nickel ferrite (P4122, no. 91) was studied in r2SCAN+U, where its maximum local moment m_max equals 3.94 μ_B, its magnetisation μ_0M equals 0.32 T and its energy of the lowest non-ferromagnetic order relative to the ferromagnetic state equals -208 meV per magnetic atom. In experiments on NiFe2O4 (inverse spinel, Fd-3m), the ordered moment is 4.86 μB (for Fe, tetrahedral A site, neutron diffraction). In experiments on NiFe2O4 (spinel, Fd-3m), the saturation magnetisation is 0.339 T (298 K). Ba2C9Sr4 (C2/m, no. 12) was studied in HSE06, where its calculated band gap equals 0.90 eV. HfZr3TiTcSe12 (P1) was studied in r2SCAN+rVV10, where its formation energy equals -1.30 eV atom⁻¹. AlKSe3SiTe (P1, no. 1) was studied in HSE06, where its calculated band gap equals 2.80 eV. Within r²SCAN, O8Sn7 (P21/c, no. 14) is found to have a shear modulus μ of 25 GPa and a Young's modulus of 59 GPa. GdLaO6U (Imm2, no. 44) was studied in r²SCAN (remark: the magnetic order is undecided), where its magnetic moment equals 0.00 μB per atom. NbO5V (Pnma, no. 62) was studied in r²SCAN, where its r2SCAN electronic dielectric constant equals 4.89. Within the study of doping limits (r2SCAN, against HSE06's band edges), InLiMg14S15Se (P2/m, no. 10) is found to have a p-type doping limit relative to the valence band maximum of 1.07 eV, an n-type doping limit below the conduction band minimum of 1.05 eV and a lower of the n-type and p-type doping limits of 1.05 eV. tantalum dioxyfluoride (Imma, no. 74) was studied in r2SCAN+rVV10, where its volume per atom equals 14.7 A^3/atom. Within r²SCAN, Ni2SiTa3 (Fd-3m, no. 227) is found to have an average energy of a set of vacancies of 2.32 eV. AuO32Sr12Ta7 (P1, no. 1) was studied in HSE06, where its calculated E_g^SOC equals 3.49 eV, its calculated density equals 6.28 g cm⁻³ and its energy relative to competing phases equals 91 meV atom⁻¹. the Cu2S4SiSr(0 0 1) surface (I-42m, no. 121) was studied in r2SCAN+rVV10 (remark: may be polar), where its surface formation energy equals 1.06 J/m^2. Within HSE06+D3, InSn3 (I-42d, no. 122) is found to have a calculated band gap of 0.00 eV. Na3ScCl6 (P1) was studied in HSE06, where its calculated smallest direct band-gap energy E_g,dir equals 4.97 eV. Within r²SCAN, Be2C5Ti4 (P-3m1, no. 164) is found to have a volume per atom of 9.2 A^3/atom. Within PBEsol, Pd2Rb (Fd-3m, no. 227) is found to have a bulk modulus of 73 GPa.